Q: What does r²SCAN give for Si (P21/m, monoclinic)?
A: The C44 is 56.3 GPa, the C55 is 53.4 GPa, the C66 is 66.7 GPa, the C15 is -6.0 GPa, the C25 is 9.6 GPa and the C35 is 0.9 GPa.

Q: What does r²SCAN give for Mg8Pt2Cu (C2/m, monoclinic)?
A: The EFG tensor eigenvalue Vzz for Cu is -1.44 ×10²¹ V/m², the asymmetry parameter of the electric field gradient at Cu is 0.84, the absolute value of the nuclear quadrupole coupling constant of copper is 7.63 MHz and the highest nuclear quadrupole resonance frequency of copper is 4.24 MHz.

Task: estimate the r²SCAN result for Ni8CuB2 (C2/m, monoclinic).
Answer: net spin moment 0.07 μ_B/atom

Task: estimate the r²SCAN result for Rh2NiSb (I4/mmm, tetragonal).
Answer: average QTAIM atomic volume of Rh 15.5 Å³, average QTAIM atomic volume of Ni 10.9 Å³ and average QTAIM atomic volume of Sb 15.7 Å³